The (1 0 0) surface of Sc5AlN6 [C2/m] (9.4 Å film) was studied in PET-OMAD-S+D3(BJ) (machine-learned potential), where its specific surface energy equals 3.45 J/m². The (11-20) surface of Ti2CSn MAX phase (7.9 Å film) was studied in DFT-r2SCAN (remark: doubtful: it includes the strain energy of another functional's geometry), where its specific surface energy equals 2.07 J/m². Within DFT-PBE, the (1 1 0) surface of ZnTe (8.7 Å film) is found to have a specific surface energy of 0.24 J/m². In the lab, it shows a surface energy of 0.56 J/m² ((110) face, fracture energy, fracture experiments). The (0 0 1) surface of ZnS [P42/mnm] (15.2 Å film) was studied in DFT-PBEsol, where its specific surface energy equals 0.55 J/m². Within DFT-r2SCAN, the (0 1 0) surface of ordered Ge0.5Si0.5P [Cm] (8.6 Å film) (remark: doubtful: it includes the strain energy of another functional's geometry) is found to have a specific surface energy of 0.78 J/m². The (0 1 0) surface of ScVB2 [P21/m] (6.1 Å film) was studied in DFT-PBE (remark: doubtful: it includes the strain energy of another functional's geometry), where its specific surface energy equals 2.61 J/m². Within MACE-MPA-0 (machine-learned potential), the (0001) surface of Sc2O3 [R-3c] (9.6 Å film) is found to have a specific surface energy of 1.34 J/m². The (1 1 1) surface of α-Fe (4.9 Å film) was studied in DFT-PBE, where its specific surface energy equals 2.75 J/m². Measurements on Fe (Im-3m) find a mean surface energy of 1.95 J/m² (in ultra high vacuum or helium). Within r2SCAN+D3(BJ)-ATM, the (11-20) surface of InGaS3 [R3c] (9.5 Å film) (remark: doubtful: it includes the strain energy of another functional's geometry) is found to have a specific surface energy of 0.52 J/m². The (0 0 1) surface of rutile VO2 [P42/mnm] (5.6 Å film) was studied in PET-OMat-S (machine-learned potential), where its specific surface energy equals 1.23 J/m². Within DFT-PBEsol, the (10-10) surface of ZrTaN2 [P-3m1] (5.2 Å film) is found to have a specific surface energy of 1.87 J/m². The (001) surface of Mn2CoO3 [Immm] (17.8 Å film) was studied in PET-OMat-S (machine-learned potential), where its specific surface energy equals 1.19 J/m². Within DFT-PBE, the (0 0 1) surface of Ta3GeSi5 [C2] (13.3 Å film) is found to have a specific surface energy of 2.35 J/m². The (1 0 0) surface of monoclinic Ga2O3 (11.9 Å film) was studied in DFT-PBEsol, where its specific surface energy equals 0.59 J/m². Within DFT-PBEsol, the (1 1 1) surface of Te [Pm-3m] (7.3 Å film) is found to have a specific surface energy of 0.65 J/m². The (0001) surface of A-type Y2O3 [P-3m1] (5.8 Å film) was studied in DFT-r2SCAN (remark: doubtful: it includes the strain energy of another functional's geometry), where its specific surface energy equals 0.86 J/m². As measured, Y2O3 (cubic, Ia-3) has a mean surface energy of 1.66 J/m² (surface enthalpy). Within Buckingham (force field), the (0 0 1) surface of TiO2(B) (12.7 Å film) is found to have a specific surface energy of 1.04 J/m². When TiO2 (rutile, P42/mnm) is measured, the mean surface energy is 2.2 J/m² (calorimetry). Within SevenNet-l3i5 (machine-learned potential), the (1 1 0) surface of TiCoBi [F-43m] (4.2 Å film) is found to have a specific surface energy of 0.88 J/m². Within PET-MAD-S 1.6 (machine-learned potential), the (1 1 0) surface of YSc4N5 [I4/m] (15.3 Å film) is found to have a specific surface energy of 2.05 J/m². Within DFT-PBEsol, the (11-20) surface of GaAlNAs [P3m1] (7.1 Å film) (remark: doubtful: it includes the strain energy of another functional's geometry) is found to have a specific surface energy of 0.14 J/m². The (1 1 0) surface of ordered Ta0.5Nb0.5 [Pm-3m] (11.6 Å film) was studied in SevenNet-l3i5 (machine-learned potential), where its specific surface energy equals 1.91 J/m². Within DFT-PBEsol, the (11-20) surface of ReRu [R-3m] (6.8 Å film) is found to have a specific surface energy of 3.37 J/m². The (001) surface of HfZr2N3 [Immm] (14.6 Å film) was studied in SevenNet-l3i5 (machine-learned potential), where its specific surface energy equals 2.14 J/m². The (0 1 0) surface of Fe3CoPdNi [Cm] (5.4 Å film) was studied in DFT-r2SCAN (remark: doubtful: it includes the strain energy of another functional's geometry), where its specific surface energy equals 2.24 J/m². Within PBE+D3(BJ), the (110) surface of stishovite (SiO2) [P42/mnm] (12.0 Å film) (remark: doubtful: it includes the strain energy of another functional's geometry) is found to have a specific surface energy of 1.51 J/m². As measured, SiO2 (phase not stated) has a mean surface energy of 0.287 J/m². The (11-20) surface of TiWN2 [P-6m2] (7.1 Å film) was studied in DFT-PBEsol, where its specific surface energy equals 3.17 J/m². Within DFT-PBEsol, the (1 0 0) surface of ZrSiS [P4/nmm] (8.9 Å film) (remark: doubtful: it includes the strain energy of another functional's geometry) is found to have a specific surface energy of 1.84 J/m². The (1 1 0) surface of TiNbGe4 [F222] (6.5 Å film) was studied in DFT-r2SCAN, where its specific surface energy equals 1.36 J/m². Within PET-OMat-S (machine-learned potential), the (10-10) surface of NiAs-type SnCu (14.3 Å film) is found to have a specific surface energy of 0.69 J/m². Within SCAN, the (1 1 0) surface of B1 NaBr (8.5 Å film) (remark: doubtful: it includes the strain energy of another functional's geometry) is found to have a specific surface energy of 0.32 J/m². As measured, NaBr (Fm-3m) has a surface energy of 0.178 J/m² ((001) face, extrapolated to 0 K, cleavage or contact angle). The (11-20) surface of hcp Pt [P63/mmc] (6.9 Å film) was studied in RPBE (remark: doubtful: it includes the strain energy of another functional's geometry), where its specific surface energy equals 1.73 J/m². When Pt (Fm-3m) is measured, the mean surface energy is 2.28 J/m² (polycrystal). Within PBE+D3(BJ), the (0 1 0) surface of InGaAlSb3 [Imm2] (4.4 Å film) (remark: doubtful: it includes the strain energy of another functional's geometry) is found to have a specific surface energy of 0.55 J/m².